DFT results

harmonic transition-state theory on optB88-vdW//rev-vdW-DF2 run on reaction Ni(dmap)2* → Ni(CH3N(CH3)CH2C(CH3)O)(dmap)* + H* on Ni/Si-terminated NiSi(111) precovered with 2.6 N(CH3)2 per nm², 1.54 nm² cell, dmap: 1-dimethylamino-2-propoxide (remark: the same calculation in rev-vdW-DF2 missed its lab check on clean surfaces' barriers; the layer rearranges into a higher form than its reference, and a lower one may exist; a lower path, on which other bonds change too, may exist; may be too fast, as any rise to the separated fragments isn't counted) finished: log10 of the forward rate coefficient in s⁻¹ at 200 °C = -8.3, log10 of the forward rate coefficient in s⁻¹ at 300 °C = -4.5, log10 of the forward rate coefficient in s⁻¹ at 400 °C = -1.8
harmonic transition-state theory on optB88-vdW//rev-vdW-DF2 run on reaction Al(Me-amd)I* → Al(Me-amd)* + I* on Al/Cu-terminated η2-CuAl(001) (axes b < c < a), Me-amd: N,N'-dimethylacetamidinate (remark: the same calculation in rev-vdW-DF2 missed its lab check on barriers; the saddle has no imaginary mode on a rigid slab) finished: log10 of the forward rate coefficient in s⁻¹ at 200 °C = 6.8, log10 of the forward rate coefficient in s⁻¹ at 300 °C = 7.8, log10 of the forward rate coefficient in s⁻¹ at 400 °C = 8.5, log10 of the backward rate constant in site⁻¹ s⁻¹ at 300 °C and unit coverages = 12.4
harmonic transition-state theory on r2SCAN+rVV10//rev-vdW-DF2 run on Si3H8* → SiH3SiH2SiH2* + H* step on RhSi(011) with Si termination, MnP prototype, axes b < a < c, and 8.8 Cl per nm² preadsorbed, slab area 1.58 × 10⁻¹⁴ cm² per cell (remark: the same calculation in rev-vdW-DF2 missed its lab check on clean surfaces' barriers; the barrier may be too low, as DFT didn't follow the whole path) finished: log10 of the forward rate coefficient in s⁻¹ at 200 °C = 12.7, log10 of the forward rate coefficient in s⁻¹ at 300 °C = 12.7, log10 of the forward rate coefficient in s⁻¹ at 400 °C = 12.8, log10 of the backward rate constant in site⁻¹ s⁻¹ at 300 °C and unit coverages = -1.3, log10(sr) at 300 °C, with sr the reactive sticking coefficient without blocking by the layer = 0.0
harmonic transition-state theory on r2SCAN+rVV10//rev-vdW-DF2 run on ethylcyclopentadiene dehydrogenation (EtCpH* → EtCp* + H*) on Rh(100), EtCpH: 1-ethylcyclopentadiene (remark: the same calculation in rev-vdW-DF2 missed its lab check on barriers) finished: log10 of the forward rate coefficient in s⁻¹ at 200 °C = 13.0, log10 of the forward rate coefficient in s⁻¹ at 300 °C = 13.1, log10 of the forward rate coefficient in s⁻¹ at 400 °C = 13.1, log10 of the backward rate constant in site⁻¹ s⁻¹ at 300 °C and unit coverages = 3.8, log10 of the reactive sticking probability at 300 °C = 0.0
harmonic transition-state theory on optB88-vdW//rev-vdW-DF2 run on the reaction Hf(NH2)F3* → Hf(HF)(NH)F2* on Hf/N-terminated HfN(100) (remark: the same calculation in rev-vdW-DF2 missed its lab check on barriers; probably too high; no saddle, and the path may rise further) finished: log10 of the forward rate coefficient in s⁻¹ at 200 °C = -16.4, log10 of the forward rate coefficient in s⁻¹ at 300 °C = -10.9, log10 of the forward rate coefficient in s⁻¹ at 400 °C = -7.0, log10 of the reverse rate constant in s⁻¹ at 300 °C = 11.8
harmonic transition-state theory on r2SCAN+rVV10//rev-vdW-DF2 run on reaction of Ru(CH3CH(CH2)CH3)Cl3* with H* to form RuCl3* and CH3CH(CH3)CH3* on Al/Ru-terminated RuAl(110) (remark: the same calculation in rev-vdW-DF2 missed its lab check on barriers; the slab's lower magnetic state isn't used) finished: log10 of the forward rate constant in s⁻¹ at 200 °C, per site at unit coverages = 1.3, log10 of the forward rate constant in s⁻¹ at 300 °C, per site at unit coverages = 3.5, log10 of the forward rate constant in s⁻¹ at 400 °C, per site at unit coverages = 5.0, log10 of the backward rate constant in site⁻¹ s⁻¹ at 300 °C and unit coverages = 9.0
harmonic transition-state theory on rev-vdW-DF2 run on reaction Ru(C2H5)Cp(CO)2* → Ru(C2H4)Cp(CO)2* + H* on Ru(10-15) precovered with 1.8 (Cp) per nm², slab area 1.69 × 10⁻¹⁴ cm² per cell (remark: this method missed its lab check on clean surfaces' barriers; the barrier may be far too high, as the path may not begin at the reactant's lowest pose; may be too fast, as any rise to the separated fragments isn't counted) finished: log10 of the forward rate coefficient in s⁻¹ at 200 °C = 1.7, log10 of the forward rate coefficient in s⁻¹ at 300 °C = 3.5, log10 of the forward rate coefficient in s⁻¹ at 400 °C = 4.9, log10(sr) at 300 °C, with sr the reactive sticking coefficient without blocking by the layer = 0.0
harmonic transition-state theory on rev-vdW-DF2 run on CH3N(C)CH2CH(CH3)O* → CH3N(C)CH2C(CH3)O* + H* on Ni(111) (remark: this method missed its lab check on barriers) finished: log10 of the forward rate coefficient in s⁻¹ at 200 °C = 4.2, log10 of the forward rate coefficient in s⁻¹ at 300 °C = 5.9, log10 of the forward rate coefficient in s⁻¹ at 400 °C = 7.1, log10 of the backward rate constant in site⁻¹ s⁻¹ at 300 °C and unit coverages = 7.4
harmonic transition-state theory on r2SCAN+rVV10//rev-vdW-DF2 run on the reaction SiH3Cl* → SiH3* + Cl* on Si-terminated PtSi(011) (axes b < a < c) precovered with 17.7 Pt per nm², 1.58 nm² cell (remark: the same calculation in rev-vdW-DF2 missed its lab check on clean surfaces' barriers; an adsorbed state may be short-lived; it may split as it lands; the path may rise further; only an estimate, as no saddle converged; further bonds break past the saddle) finished: log10 of the forward rate coefficient in s⁻¹ at 200 °C = 12.7, log10 of the forward rate coefficient in s⁻¹ at 300 °C = 12.6, log10 of the forward rate coefficient in s⁻¹ at 400 °C = 12.5
harmonic transition-state theory on RPBE//rev-vdW-DF2 run on reaction SiH3CH3* → SiH2CH3* + H* on Ru/Si-terminated CsCl-type RuSi(110) precovered with 7.2 Cl per nm², slab area 0.97 × 10⁻¹⁴ cm² per cell (remark: the layer rearranges into a higher form than its reference, and a lower one may exist; the surface itself rearranges; the reactant is unbound in this method, so this means little) finished: log10 of the forward rate coefficient in s⁻¹ at 200 °C = 8.7, log10 of the forward rate coefficient in s⁻¹ at 300 °C = 9.5, log10 of the forward rate coefficient in s⁻¹ at 400 °C = 10.1
harmonic transition-state theory on r2SCAN+rVV10//rev-vdW-DF2 run on AlH2Br* → AlH2* + Br* on W(110) (remark: the same calculation in rev-vdW-DF2 missed its lab check on barriers) finished: log10 of the forward rate coefficient in s⁻¹ at 200 °C = 7.9, log10 of the forward rate coefficient in s⁻¹ at 300 °C = 8.7, log10 of the forward rate coefficient in s⁻¹ at 400 °C = 9.4, log10 of the backward rate constant in site⁻¹ s⁻¹ at 300 °C and unit coverages = 7.0, log10 of the reactive sticking probability at 300 °C = 0.0
harmonic transition-state theory on optB88-vdW//rev-vdW-DF2 run on elementary step SiCl3CH3* → CH3* + SiCl3* over Mo/Si-terminated MoSi2(110) (tetragonal phase) (remark: the same calculation in rev-vdW-DF2 missed its lab check on barriers; DFT didn't follow the whole path) finished: log10 of the forward rate coefficient in s⁻¹ at 200 °C = -3.8, log10 of the forward rate coefficient in s⁻¹ at 300 °C = -0.9, log10 of the forward rate coefficient in s⁻¹ at 400 °C = 1.2, log10 of the backward rate constant in site⁻¹ s⁻¹ at 300 °C and unit coverages = 4.1, log10 of the reactive sticking probability at 300 °C = -2.9
harmonic transition-state theory on r2SCAN+rVV10//rev-vdW-DF2 run on reaction Ni(CH2CHCH2)(Cp)* + H* → Ni(Cp)* + CH3CHCH2* on Al/Ni-terminated NiAl(110) precovered with 10.7 H per nm², slab area 0.94 × 10⁻¹⁴ cm² per cell (remark: the same calculation in rev-vdW-DF2 missed its lab check on clean surfaces' barriers; the path may rise further; only an estimate, as no saddle converged; may be too fast, as any rise to the separated fragments isn't counted) finished: log10 of the forward rate constant in s⁻¹ at 200 °C, per site at unit coverages = 8.7, log10 of the forward rate constant in s⁻¹ at 300 °C, per site at unit coverages = 9.3, log10 of the forward rate constant in s⁻¹ at 400 °C, per site at unit coverages = 9.7
harmonic transition-state theory on optB88-vdW//rev-vdW-DF2 run on reaction Co(Me-amd)2* → Co(CH3NC(CH3)NCH2)(Me-amd)* + H* on Co/Si-terminated CoSi(100) precovered with 6.4 Cl per nm², 1.56 nm² cell, Me-amd: N,N'-dimethylacetamidinate (remark: the same calculation in rev-vdW-DF2 missed its lab check on clean surfaces' barriers; the barrier may be far too high, as the path may not begin at the reactant's lowest pose; the surface itself rearranges; the layer rearranges into a higher form than its reference, and a lower one may exist; the barrier may be too low, as DFT didn't follow the whole path; may be too fast, as any rise to the separated fragments isn't counted) finished: log10 of the forward rate coefficient in s⁻¹ at 200 °C = 3.9, log10 of the forward rate coefficient in s⁻¹ at 300 °C = 5.5, log10 of the forward rate coefficient in s⁻¹ at 400 °C = 6.7, log10(sr) at 300 °C, with sr the reactive sticking coefficient without blocking by the layer = 0.0
harmonic transition-state theory on optB88-vdW//rev-vdW-DF2 run on reaction Mo((CH3)3CN)2Cl2* → Mo(CH3C(CH2)(CH3)N)((CH3)3CN)Cl2* + H* on Mo(110) precovered with 9.1 NH per nm², slab area 1.75 × 10⁻¹⁴ cm² per cell (remark: the same calculation in rev-vdW-DF2 missed its lab check on clean surfaces' barriers; the layer rearranges into a higher form than its reference, and a lower one may exist; the layer has a lower arrangement that the search missed; may be too fast, as any rise to the separated fragments isn't counted) finished: log10 of the forward rate coefficient in s⁻¹ at 200 °C = 2.3, log10 of the forward rate coefficient in s⁻¹ at 300 °C = 4.1, log10 of the forward rate coefficient in s⁻¹ at 400 °C = 5.4
harmonic transition-state theory on RPBE//rev-vdW-DF2 run on the reaction AlCl3* → AlCl2* + Cl* on Al/Ir-terminated IrAl(110) precovered with 3.9 Al per nm², 1.02 nm² cell (remark: it may split as it lands; may be too fast, as any rise to the separated fragments isn't counted) finished: log10 of the forward rate coefficient in s⁻¹ at 200 °C = 5.7, log10 of the forward rate coefficient in s⁻¹ at 300 °C = 6.9, log10 of the forward rate coefficient in s⁻¹ at 400 °C = 7.8